Task: estimate the PBE+D3(BJ) result for an atomically thin sheet of YInCl2 (#160) (1 layer).
Answer: cleavage energy 0.3 J/m²

Q: What does GFN1-xTB (tight binding) give for Pt(i)⁰ in CdI2-type PtSe2 (under -1.5% of biaxial strain in the (0001) plane, 27-atom cell)?
A: The density of states within about 0.4 eV of the Fermi level is 0.441 states/eV per atom.

Task: estimate the rev-vdW-DF2 result for Mo(S)⁰ (next to 3 Mo) in MoWS4 (#187) (under -1% of biaxial strain in the (0001) plane, 24-atom cell) (remark: doubtful).
Answer: net spin moment of the cell 2.001 μB and largest spin moment on one atom 1.659 μB

Task: estimate the r²SCAN+SOC result for Sn3PbSe2S2 (#123) (remark: doubtful: the cell and its end members may not have kept one structure).
Answer: energy of mixing from Sn3PbSe4 and Sn3PbS4 in the Pm-3m structure 16.96 meV/atom

Q: What does MS2 give for Al(As)⁰ (site 6 of 6) in In2Ga3AlAs6 (#1) (24-atom cell) (remark: doubtful: the moment doesn't fit the electron count, so bands are partly filled on this k-mesh)?
A: The net spin moment of the cell is 0.776 μB and the largest spin moment on one atom is 0.062 μB.

Task: estimate the PBE result for the (11-20) surface of ScInN2 (R-3m) (11.5 Å film).
Answer: surface energy 1.9 J/m²

Task: estimate the PBEsol result for V(Nb)⁰ in a sheet of NbS2 (36-atom cell).
Answer: height between the outermost atoms 3.290 Å, mean outward shift of the defect site's first shell of neighbours 0.149 Å and largest shift of a host atom 0.149 Å

Task: estimate the SevenNet-0 (machine-learned potential) result for Sb2SeTe2 (#160) (remark: doubtful: it includes the strain energy of another functional's geometry).
Answer: formation energy -0.2 eV per atom

Task: estimate the PBE result for V(N)⁰ in w-AlN (under -1.5% of biaxial strain in the (0001) plane, 36-atom cell).
Answer: largest spin moment on one atom 0.087 μB

Q: What does SevenNet-0 (machine-learned potential) give for the (010) facet of CoNiGeSi (#26) (11.6 Å film)?
A: The surface energy is 1.7 J/m².

Task: estimate the PBE result for Sb(Bi) (site 6 of 6) in GaAlBi2 (#1) (1 in 12).
Answer: substitution energy -0.4 eV

Q: What does PBE give for LiCd (#123)?
A: The density is 5.378 g/cm³, the mean distance to the nearest neighbour is 2.884 Å, the mean distance from Li to its 12 nearest neighbours is 3.013 Å and the mean distance from Cd to its 12 nearest neighbours is 3.013 Å.

Q: What does PBEsol give for the (11-20) facet of Mg3ZnS4 (#166) (3.6 Å film)?
A: The theoretical smallest direct gap is 3.148 eV.

Task: estimate the PBEsol result for the (11-20) surface of HgZn4S5 (R3m) (5.8 Å film).
Answer: mean distance to the nearest neighbour 2.289 Å, distance between the film's outermost nuclei 4.584 Å and shortest distance between two atoms 2.243 Å

Q: What does PBEsol give for a (0001) surface slab of Mn3Sn (about 8 Å thick, with Ni for the outermost Mn)?
A: The net magnetic moment is 1.2 μB per atom.

Q: What does PBEsol give for the (0001) surface of InGaO3 (R-3) (9.4 Å film)?
A: The ionization potential is 6.4 eV.

Q: What does PBE give for a neutral O vacancy in delafossite CuRhO2 (R-3m) (under +3% of biaxial strain in the (0001) plane, 28-atom cell, from the pure elements) (remark: doubtful: it includes the strain energy of another functional's geometry)?
A: The formation energy is 2.2 eV.

Q: What does PBEsol give for the (010) facet of CoNiCu (#44) (9.0 Å film) (remark: doubtful: it includes the strain energy of another functional's geometry)?
A: The surface energy is 2.4 J/m².

When Ga2O3 (R-3c) is measured, the band gap is 5.1 eV (α, corundum).
Task: estimate the PBE0@PBE result for α-Ga2O3 (#167).
Answer: theoretical band gap 4.7 eV

Task: estimate the r²SCAN+D3(BJ) result for P substituting for S (site 4 of 7) in W2Mo2S7Se (P3m1) (14.3% P).
Answer: lattice constant a 3.194 Å, lattice constant c 24.60 Å, mean distance from the doped site to its 3 nearest neighbours 2.409 Å and change in volume per atom -0.603 %

When bulk PbWO4 (scheelite, I41/a) is measured, the band gap is 3.9 eV.
Task: estimate the PBE0@PBE result for the (001) surface of scheelite-type PbWO4 (I41/a) (11.9 Å film).
Answer: theoretical smallest direct gap 5.142 eV

Task: estimate the HSE06 result for B2NP (#160).
Answer: theoretical smallest direct gap 2.298 eV

Q: What does PBE give for Ge(Sn)⁰ (next to 3 Ge and 1 Sn) in Ge2Sn3 (#12) (30-atom cell, Sn-rich)?
A: The formation energy is 0.1 eV.

Task: estimate the PBEsol result for In3Al2BP3Sb3 (#157).
Answer: mean electron effective mass 0.10 electron masses

Task: estimate the PBEsol result for Sb(Ge) (site 1 of 7) in Ge7Si3 (#8) (1 in 21).
Answer: lattice constant a 6.920 Å, lattice constant b 3.995 Å, lattice constant c 16.39 Å, mean distance from the doped site to its 4 nearest neighbours 2.628 Å and change in volume per atom 1.869 %

Task: estimate the HSE06@PBE result for the (110) facet of ZrGeTe4 (#36) (7.7 Å film).
Answer: electron affinity 4.1 eV

Q: What does PET-MAD-S 1.6 (machine-learned potential) give for CaMgF4 (#65)?
A: The volume is 13 Å³ per atom.

Q: What does LDA give for Si(N) (next to 3 Al and 3 Y) in YInAlN3 (#156) (1 in 12) (remark: doubtful: it includes the strain energy of another functional's geometry)?
A: The substitution energy is 5.8 eV.

Q: What does PBEsol give for an atomically thin sheet of W2MoS3Se3 (#8) (2 layers) (remark: doubtful)?
A: The electron affinity is 4.1 eV.

Task: estimate the PET-MAD-S 1.6 (machine-learned potential) result for the (11-20) facet of ZnSiN2 (#156) (6.1 Å film).
Answer: surface energy 1.2 J/m²

Q: What does LDA give for the (0001) surface of Sn (P63/mmc) (15.4 Å film, hydrogen-capped)?
A: The density of states within about 0.2 eV of the Fermi level is 0.022 states/eV per atom.

When Bi2O2Se (I4/mmm) is measured, the ionisation energy is 5.1 eV (n-type, valence band level).
Q: What does PBEsol give for the (101) facet of Bi2O2Se (#139) (7.4 Å film)?
A: The ionization potential is 4.8 eV.